With rev-vdW-DF2//r²SCAN+rVV10, we obtain for the reaction [C2H5O]* + HfCl4 → Cl* + [C2H5O]HfCl3 at a full inhibitor layer of ethanol (bound by EtOH + OH* → C2H5O* + H2O; 3.4 per nm²), less one molecule per cell, on amorphous MoO3 with 4.1 OH per nm² (a model of molybdenum's native oxide) (1.46 nm² cell) (remark: not checked against measurements; in the adsorbed product the ligand only bridges to the surface; one patch of a glass that a learned potential made; other bonds change too) a ΔE_rxn (separated reactants → adsorbed products) of -1.30 eV. With ωB97M-V//r²SCAN+rVV10, we obtain for the reaction OctPO3H2 → C8H18O3P* + H* (by O-H scission; OctPO3H2 = octylphosphonic acid) on a-HfO2 with a surface OH coverage of 6.7 per nm² (2.39 nm² of surface per supercell) (remark: not checked against measurements; one patch of a glass that a learned potential made) a ΔE_rxn (separated reactants → adsorbed products) of -2.90 eV. Calculations on the reaction Ru(EtCp)(dmpd) → C14H19Ru* + H* (by C-H scission; Ru(EtCp)(dmpd) = (2,4-dimethylpentadienyl)(ethylcyclopentadienyl)ruthenium) at a full inhibitor layer of acetylacetone (enol) (bound by Hacac → C5H7O2* + ½ H2; 2.7 per nm²) on clean (111) surface of copper (1.48 nm² of surface per supercell) with r²SCAN+rVV10 (remark: not checked against measurements; the inhibitors move aside, over an unknown barrier) yield a ΔE_rxn (separated reactants → adsorbed products) of 0.62 eV. With rev-vdW-DF2//r²SCAN+rVV10, we obtain for the reaction Mo(MeCp)(CO)2(NO) → O* + C8H7MoNO2* (Mo(MeCp)(CO)2(NO) = dicarbonyl(methylcyclopentadienyl)(nitrosyl)molybdenum) at a full inhibitor layer of butanethiol (bound by BuSH → C4H9S* + ½ H2; 6.1 per nm²), less one molecule per cell, on clean (110) surface of tungsten (1.48 nm² of surface per supercell) (remark: not checked against measurements; a spectator ligand has slipped on or left its metal; the inhibitors move aside, over an unknown barrier; the reference layer relaxed to a lower form) a ΔE_rxn (separated reactants → adsorbed products) of -1.87 eV. Calculations on the reaction [C6H6N]* + InMe3 → Me* + [C6H6N]InMe2 (InMe3 = trimethylindium) at a full inhibitor layer of aniline (bound by aniline → C6H6N* + ½ H2; 4.5 per nm²) on TiN (100), bare (1.78 nm² of surface per supercell) with rev-vdW-DF2//r²SCAN+rVV10 (remark: not checked against measurements) yield a reaction energy from the separated reactants to the separated products of 1.80 eV. Calculations on the reaction Ru(EtCp)* + H2 → RuH* + EtCpH on methylated amorphous SiO2 (a model of SiOCH), with 2.8 Si-CH3 and 1.4 OH per nm², carrying the product of O-H* + Ru(EtCp)(NC4H4) → O-Ru(EtCp)* + pyrrole (1.45 nm² of surface per supercell) with ωB97M-V//r²SCAN+rVV10 (remark: not checked against measurements; one patch of a glass that a learned potential made; the reference surface relaxed to a lower form; the slab may have a lower form) yield a reaction energy from the separated reactants to the separated products of 2.99 eV and an overall energy change from isolated reactants to isolated products (with annealing of the surface) of 2.86 eV. With r²SCAN+rVV10, we obtain for the reaction N-H* + Hf(OtBu)4 → N-Hf(OtBu)3* + tBuOH (Hf(OtBu)4 = tetrakis(tert-butoxo)hafnium) on amorphous Si3N4 with 4.3 × 10¹⁴ F/cm² and 4.3 × 10¹⁴ NH/cm² (1.16 nm² of surface per supercell) (remark: not checked against measurements; its edge-sharing tetrahedra may be unusually reactive; one patch of a glass that a learned potential made; the slab has a lower form) a ΔE_rxn (separated reactants → adsorbed products) of -1.21 eV, a reaction energy from the separated reactants to the separated products of -0.42 eV and a reaction energy for desorption of the gaseous product of 0.79 eV. With rev-vdW-DF2//r²SCAN+rVV10, we obtain for the reaction Hf(NMe2)4 → C8H23HfN4* + H* (by C-H scission; Hf(NMe2)4 = tetrakis(dimethylamido)hafnium) at a full inhibitor layer of pentanenitrile (bound by BuCN → C5H8N* + ½ H2; 2.5 per nm²), less one molecule per cell, on clean (0001) surface of ruthenium (1.57 nm² of surface per supercell) (remark: not checked against measurements; no path to this product was searched) a ΔE_rxn (separated reactants → adsorbed products) of -1.90 eV.